Calculated properties

At the DFT (PBEsol) level, Ta4MnSi in P4/mcc (remark: without LO-TO splitting) shows a highest optical phonon frequency at Γ of 429 cm⁻¹.